Within rev-vdW-DF2//r2SCAN+rVV10, the etch step (*O)SiF3 + COF2(g) → *OCOF + SiF4(g) (COF2 breaking the last Si-O back bond; once the site has reacted with 1 HF) on SiO2(0001) (α-quartz, 9.7 geminal SiOH/nm²) (1.44 nm² surface cell) (remark: r2SCAN+rVV10 missed its lab check on barriers; includes a rearrangement after desorption) is found to have an effective barrier (largest energy rise from an earlier to a later state along the pathway, including desorption) of 2.76 eV. A Ga atom (bonded to 4 O at 1.80 to 1.91 Å) in amorphous InGaZnO4 (defect-free, quenched sample 2) was studied in LAK on r2SCAN geometries (remark: such values missed their lab check; a learned potential made the glass), where its ⁷¹Ga quadrupolar coupling constant C_Q equals 28.0 MHz. Within LAK on r2SCAN geometries, an O atom (neighbours In at 2.10 Å (which has 6 O), In at 2.13 Å (5 O), In at 2.20 Å (6 O), In at 2.48 Å (6 O); 2.49 Å from the defect) at interstitial H (charge -1; as H on metal; nearest metals In at 1.8 Å, In at 2.0 Å, Ga at 2.8 Å, In at 3.0 Å and Ga at 3.7 Å) in amorphous ternary oxide containing indium and gallium in a mole ratio of 3 to 1 (remark: such values missed their lab check; a learned potential made the glass; usually not the lowest form at this charge) is found to have a ¹⁷O quadrupole coupling C_Q (eQV_zz/h) of 2.99 MHz and an asymmetry parameter η of the electric field gradient tensor of 0.61. Within r2SCAN-D4//ωB97X-D3(BJ), the gas-phase dissociative ionization e⁻ + Ti(C5Me5) → Ti⁺ + C5Me5 + 2 e⁻ (remark: not checked against measurements; a ground state's spin is unsure) is found to have a thermochemical onset at 0 K of 9.94 eV. An F atom (bonded to Hf of the surface; accepting an H bond from O; one of 2 alike) of reacted F2 (split into 2 × F (on Hf)) on hydroxylated (-111) surface of monoclinic HfO2 with 2.3 terminal and 2.3 bridging OH groups per nm² (surface concentration Γ = 0.76 nm⁻²) was studied in r2SCAN+rVV10 (remark: other products may be lower), where its adsorbate–substrate bond distance d(F–Hf) equals 1.99 Å, its H-bond distance as acceptor, measured to the H on the donor O equals 1.71 Å and its Δz above the uppermost heavy atom of the adsorbate-free surface equals 0.3 Å. Within HISS, interstitial hydrogen in amorphous indium gallium zinc oxide (In:Ga:Zn = 4:1:1) (electron chemical potential at the CBM, ½H2 as the reservoir) (remark: a learned potential made the glass; not checked against measurements) is found to have a std. dev. of formation energy over sites, q = +1 of 0.22 eV and a standard deviation σ of the site-resolved formation energies at charge -1 (hydridic H only at charge -1) of 0.34 eV. Within PBE0-D3(BJ)//ωB97X-D3(BJ), the gas-phase ion-pair formation e⁻ + Ir(NMe2)3 → Ir(NMe2)2⁺ + NMe2⁻ + e⁻ (remark: not checked against measurements; a ground state's spin is unsure) is found to have a thermochemical onset at 0 K of 9.52 eV. Within r2SCAN, Ti-site Pt in TiN (remark: not checked against measurements) is found to have a lowest principal elastic dipole moment (positive sign: defect expands the lattice) of 10.8 eV, a median of the three elastic dipole tensor eigenvalues (positive when the crystal tends to expand) of 10.8 eV and an elastic dipole tensor, max. principal value (> 0 for expansion) of 15.8 eV. Within r2SCAN, Ir (space group Fm-3m) (in biaxial tension in (110), equal strains in the plane, free along its normal) (remark: not checked against measurements; approximate; only a few wavevectors were tested) is found to have an ideal strength (true stress, limited by phonon instability) of 40.2 GPa and a biaxial engineering strain at first instability of 7.3 %. Within RPBE, the B atom at the [1-100]-axis symmetric tilt grain boundary on the (11-23) plane of hcp Ru (A = 0.83 nm² per solute) (remark: only its sign in r2SCAN was checked against measurements) is found to have a Rice-Wang change in work of separation per solute atom, solute at its most stable site on either fracture surface (negative if embrittling) of 0.21 eV. Within transition-state theory on optB88-vdW//r2SCAN+rVV10, the reaction N-[C3H7Cl2Si]* + MoCl5 → N-MoCl4* + [C3H7Cl2Si]Cl at a full inhibitor layer of trichloro(propyl)silane (bound by Si(nPr)Cl3 + H* → SiC3H7Cl2* + HCl; 2.6 per nm²) on non-crystalline Si3N4 with 4.3 surface NH2 and 4.3 surface NH per square nanometer (A = 1.16 nm², P = 10 Pa) (remark: not checked against measurements; from a constrained structure, not a true saddle; its edge-sharing tetrahedra may be unusually reactive; one patch of a glass that a learned potential made; the slab has a lower form; with estimated vibrations) is found to have a log10[k(400 °C)/s⁻¹] for the adsorbed precursor state reacting of -18.0. A Ga atom (bonded to 5 O at 1.87 to 2.08 Å) in amorphous form of Ga2O3 (pristine structure from quench run 1) was studied in r2SCAN (remark: such values missed their lab check; a learned potential made the glass), where its ⁷¹Ga quadrupolar coupling constant C_Q equals 7.5 MHz and its asymmetry parameter η of the electric field gradient tensor equals 0.76.